Calculated properties

DFT-r2SCAN gives Ti substituting for Ta (6-fold site) in Ta3ZnC2 in P63/mmc (1 in 24) a lattice constant a of 3.139 Å, a lattice parameter c of 18.55 Å, an average nearest-neighbor distance at the 6-coordinate dopant site of 2.230 Å and an atomic volume change ΔΩ/Ω_0 of -0.264 %.
r2SCAN+rVV10 predicts that an antimony-on-sulfur substitution in tungsten sulfide selenide in P-6m2 (site fraction 1/8) has a lattice constant a of 3.267 Å, a lattice parameter c of 12.87 Å, an average nearest-neighbor distance at the 3-coordinate dopant site of 2.740 Å and an atomic volume change ΔΩ/Ω_0 of 2.162 %.
DFT-r2SCAN predicts that Ge substituting for Si in Ra2Si in Fm-3m (1 in 8) has a lattice constant a of 8.224 Å, an average nearest-neighbor distance at the 8-coordinate dopant site of 3.569 Å and an atomic volume change ΔΩ/Ω_0 of 0.133 %.
DFT-r2SCAN gives La substituting for Lu in LuMoO4 in C2/c (1 in 4) a lattice constant a of 6.970 Å, a lattice parameter b of 11.02 Å, a lattice parameter c of 5.054 Å, an average nearest-neighbor distance at the 8-coordinate dopant site of 2.456 Å and an atomic volume change ΔΩ/Ω_0 of 3.981 %.
DFT-PBEsol gives a (100) film of YTi2Ir2 (about 8 Å thick (on the ordered crystal's own axes)) a lattice constant a of 4.196 Å, a lattice parameter b of 10.66 Å, an average nearest-neighbor distance of 2.526 Å and a thickness d from the bottommost to the topmost atom of 6.316 Å.
DFT-PBEsol gives a (110)-oriented slab of intermetallic WIr2Ga (~10 Å thick) a lattice constant a of 3.982 Å, a lattice parameter b of 7.185 Å, an average nearest-neighbor distance of 2.589 Å and a thickness d from the bottommost to the topmost atom of 8.784 Å.
DFT-r2SCAN predicts that a carbon-on-boron substitution in barium iridium boride (BaIr2B2) in I4/mmm (site fraction 1/10) has a lattice constant a of 3.923 Å, a lattice parameter c of 11.46 Å, an average nearest-neighbor distance at the 4-coordinate dopant site of 2.116 Å and an atomic volume change ΔΩ/Ω_0 of -0.902 %.
DFT-r2SCAN predicts that Y substituting for Ti (13-fold site) in Ti2Fe3As2 in R3m (25% Y) has a lattice constant a of 4.107 Å, a lattice parameter c of 21.82 Å, an average nearest-neighbor distance at the 13-coordinate dopant site of 3.035 Å and an atomic volume change ΔΩ/Ω_0 of 18.10 %.
r2SCAN+D3(BJ) gives 1T-silicon ditelluride in P-3m1 a lattice constant a of 3.778 Å and a lattice parameter c of 6.751 Å.
DFT-r2SCAN predicts that a platinum-on-iridium substitution (14-fold site) in scandium iridium phosphide (Sc2Ir5P2) in P4/mmm (site fraction 1/20) has a lattice constant a of 4.013 Å, a lattice parameter c of 8.425 Å, an average nearest-neighbor distance at the 14-coordinate dopant site of 2.887 Å and an atomic volume change ΔΩ/Ω_0 of 0.259 %.
DFT-r2SCAN gives ThRh2B2C in I4/mmm a lattice constant a of 3.868 Å, a lattice parameter c of 10.20 Å, a volumetric mass density of 10.26 g/cm^3, an average nearest-neighbor distance of 1.945 Å and a shortest interatomic distance of 1.516 Å.
DFT-r2SCAN gives Sb substituting for Al in AgAlO2 in P63/mmc (1 in 8) a lattice constant a of 2.904 Å, a lattice parameter c of 12.84 Å, an average nearest-neighbor distance at the 6-coordinate dopant site of 1.993 Å and an atomic volume change ΔΩ/Ω_0 of 6.474 %.
DFT-r2SCAN gives yttrium scandium indium nitride (Y2Sc4InN7) in Imm2 a lattice constant a of 3.273 Å, a lattice parameter b of 4.668 Å and a lattice parameter c of 22.93 Å.
DFT-r2SCAN predicts that Ti2GeWC4 in Cm has a lattice constant a of 5.686 Å, a lattice parameter b of 3.283 Å, a lattice parameter c of 10.94 Å, a volumetric mass density of 6.510 g/cm^3, an average nearest-neighbor distance of 2.007 Å and an avg. distance from Ge to its 4 NNs of 2.004 Å.
DFT-r2SCAN gives Pb substituting for Ga in Al3GaSb3As in R3m (1 in 4) a lattice constant a of 8.598 Å, a lattice parameter c of 10.62 Å, an average nearest-neighbor distance at the 4-coordinate dopant site of 2.904 Å and an atomic volume change ΔΩ/Ω_0 of 2.411 %.
DFT-r2SCAN gives a lead-on-ruthenium substitution in L12 NbRu3 in Pm-3m (site fraction 1/24) a lattice constant a of 3.894 Å, an average nearest-neighbor distance at the 12-coordinate dopant site of 2.852 Å and an atomic volume change ΔΩ/Ω_0 of 1.774 %.